First-principles data

Crystal, Symmetry, Case, Functional, Remark, Result
B₂Ca₃IrNi₆, "C2/m, #12", "C replacing B (C_B), 1 in every 6 substituted", PET-MAD-S 1.6 (machine-learned potential), -, substitution energy 0.80 eV
Ir₂Rh₃, "P1̄, #2", "neutral Ir monovacancy (V_Ir) (next to 5 Ir and 7 Rh), rhodium-rich, 30 atoms/cell", PET-OMat-S (machine-learned potential), -, defect formation energy 1.74 eV
AlBi₂In, "I4̄2d, #122", "(110) face, 9.3-Å-thick slab", DFT (PBEsol), -, calculated smallest direct gap 0.479 eV
hexagonal Cu₃P, -, "As replacing P (As_P), 1 in every 6 substituted", DFT (PBEsol), -, density of states within about 0.4 eV of the Fermi level 0.174 states/eV per atom
GeV₅, "Cmmm, #65", "(100) face, 10.3-Å-thick slab", SG4, doubtful: it includes the strain energy of another functional's geometry, surface energy 2.65 J/m2
As₅B₆Sb, "Pm, #6", "neutral B monovacancy (V_B) (site 5 of 6), 48-atom simulation cell, with respect to the elemental phases", DFT (PBEsol), -, defect formation energy 1.82 eV
Sr3Ca4Zn, P4/mmm, "neutral C interstitial, 32-atom cell, from the pure elements", PET-MAD-S 1.6 (machine-learned potential), -, defect formation energy 0.86 eV
Hf2CrB6, P6/mmm, "(10-10) surface, 18.4 Å film", DFT (r2SCAN), -, net moment 0.19 μB/atom
BaF₆Mo, "R3̄, #148", -, PBEsol+DMFT, -, largest lasting moment of a d shell in the paramagnet 1.866 μB; largest instantaneous moment of a d shell 2.094 μB
MgTe₅Y₄, "I4/m, #87", -, mBEEF, -, density of states within about 0.2 eV of the Fermi level 0.568 states/eV per atom
HfNb11, Cmmm, "(010) surface, 20.9 Å film", hybrid DFT (HSE06), doubtful: it includes the strain energy of another functional's geometry, surface energy 2.29 J/m2
pyrite-type GeN2, Pa-3, "(001) surface, 11.7 Å film", DFT (PBEsol), -, ionization energy 4.96 eV